Computed values

At the rev-vdW-DF2 level, solid Zn(hfa)2 (molecular solid with C2/c symmetry, 4-formula-unit primitive cell, idealized ordered version of a disordered crystal) (remark: this method missed its lab check on differences between like compounds; melting and decomposition are ignored; this method overstates metal-organics' vapor pressures, on average over tenfold; this functional's sublimation energies depend on the pseudopotentials) shows a log10(p_vap/Pa) at 25 °C of -0.2 and a log10(p_vap/Pa) at 75 °C of 2.4. According to r²SCAN-D4//rev-vdW-DF2, solid Fe2(C3H6Se2)(CO)6 (C3H6Se2 has SMILES [Se-]CCC[Se-]) (molecular crystal, space group P21, 2 formula units per primitive cell, an ordered model of a disordered crystal) (remark: the same calculation in rev-vdW-DF2 missed its lab check on differences between like compounds; melting and decomposition are ignored; this method overstates metal-organics' vapor pressures, on average over tenfold) has a log10(p_vap/Pa) at 25 °C of -0.1, a log10(p_vap/Pa) at 75 °C of 2.3, a log10(p_vap/Pa) at 125 °C of 4.2 and a T_subl at p_sat = 1 Torr of 343 K. According to rev-vdW-DF2, solid Mn2(C7H12N3)2(C5H5)2 (C7H12N3 has SMILES C1CN=C2[N-]CCCN2C1) (1 formula unit per primitive cell of the P-1 molecular crystal) (remark: this method missed its lab check on differences between like compounds; melting and decomposition are ignored; this method overstates metal-organics' vapor pressures, on average over tenfold; the crystal's bond lengths may be wrong, to judge by measurements; a very soft mode may overstate the entropy and pressure; this functional's sublimation energies depend on the pseudopotentials) has a log10(p_vap/Pa) at 25 °C of -9.9, a log10(p_vap/Pa) at 200 °C of 0.3, a log10(p_vap/Pa) at 250 °C of 2.0, a log10(p_vap/Pa) at 300 °C of 3.5 and a T_subl at p_sat = 1 Torr of 526 K. At the r²SCAN+rVV10//rev-vdW-DF2 level, solid Pt(C8H5F3NO)2 (C8H5F3NO has SMILES [O-]C(=Cc1ccccn1)C(F)(F)F) (molecular crystal, space group P-1, Z = 2 in the primitive cell) (remark: the same calculation in rev-vdW-DF2 missed its lab check on differences between like compounds; melting and decomposition are ignored) shows a log10(p_vap/Pa) at 25 °C of -9.9, a log10(p_vap/Pa) at 150 °C of -1.8, a log10(p_vap/Pa) at 200 °C of 0.3, a log10(p_vap/Pa) at 250 °C of 1.9 and a T_subl at p_sat = 1 Torr of 531 K. According to r²SCAN+rVV10//rev-vdW-DF2, solid Mn(C5H4tBu)2 (molecular crystal, space group P21/c, 2 formula units per primitive cell) (remark: the same calculation in rev-vdW-DF2 missed its lab check on differences between like compounds; melting and decomposition are ignored) has a log10(p_vap/Pa) at 25 °C of -2.2, a log10(p_vap/Pa) at 50 °C of -0.7, a log10(p_vap/Pa) at 100 °C of 1.7, a log10(p_vap/Pa) at 150 °C of 3.5 and a T_subl at p_sat = 1 Torr of 384 K. According to rev-vdW-DF2, solid Mn(C14H23)2 (C14H23 has SMILES CC(C)c1cc(C(C)C)c(C(C)C)[cH-]1) (1 formula unit per primitive cell of the P-1 molecular crystal) (remark: this method missed its lab check on differences between like compounds; melting and decomposition are ignored; this method overstates metal-organics' vapor pressures, on average over tenfold; this functional's sublimation energies depend on the pseudopotentials) has a log10(p_vap/Pa) at 25 °C of -7.7, a log10(p_vap/Pa) at 150 °C of -0.1, a log10(p_vap/Pa) at 200 °C of 1.8, a log10(p_vap/Pa) at 250 °C of 3.3 and a T_subl at p_sat = 1 Torr of 483 K. According to r²SCAN-D4//rev-vdW-DF2, solid Zn(C11H22N2OPS)2 (C11H22N2OPS has SMILES CC(C)P([S-])(=NC(=O)N1CCCC1)C(C)C) (molecular crystal, space group P-1, 2 formula units per primitive cell) (remark: the same calculation in rev-vdW-DF2 missed its lab check on differences between like compounds; melting and decomposition are ignored; this method overstates metal-organics' vapor pressures, on average over tenfold; a very soft mode may overstate the entropy and pressure) has a log10(p_vap/Pa) at 225 °C of 3.2, a log10(p_vap/Pa) at 275 °C of 4.9 and a log10(p_vap/Pa) at 325 °C of 6.2. At the PBE0-D4//rev-vdW-DF2 level, solid Cu(tfac)2 (1 formula unit per primitive cell of the P-1 molecular crystal) (remark: the same calculation in rev-vdW-DF2 missed its lab check on differences between like compounds; melting and decomposition are ignored; this method overstates metal-organics' vapor pressures, on average over tenfold; a very soft mode may overstate the entropy and pressure) shows a log10(p_vap/Pa) at 25 °C of -1.7 and a log10(p_vap/Pa) at 75 °C of 1.2. At the rev-vdW-DF2 level, solid C9H18N3O6Sb (SMILES CN(C)C(=O)[O][Sb]([O]C(=O)N(C)C)[O]C(=O)N(C)C) (molecular crystal, space group P21/c, Z = 4 in the primitive cell) (remark: this method missed its lab check on differences between like compounds; melting and decomposition are ignored; this functional's sublimation energies depend on the pseudopotentials) shows a log10(p_vap/Pa) at 25 °C of -6.5, a log10(p_vap/Pa) at 125 °C of -0.2, a log10(p_vap/Pa) at 175 °C of 1.9, a log10(p_vap/Pa) at 225 °C of 3.5 and a T_subl at p_sat = 1 Torr of 455 K.